GGA-PBEsol run on monoclinic lithium iridate (space group C2/m, #12) finished: volume = 13 Å³ per atom